Computed values

crystal & space group & case & theory & result \\
\hline
WMo₃S₆Se₂ & Pm & uniaxial strain ∥ [010]: +1% & PBE0@PBE & calculated band gap E_g 2.0 eV \\
Ti₂Sn₂S₇Se & - & sheet, uniaxial Δa/a_0 = +1.6%, with a the shortest lattice vector & GGA-PBEsol & in-plane transverse strain -0.669 % \\
Li₂TaNbO₆ & P4/m & at 20 gigapascals & HSE06@PBE & calculated minimum direct energy gap 4.041 eV \\
SrAl₂ZrO₆ & I-42m & - & LDA & average volume per atom 10 Å^3/atom \\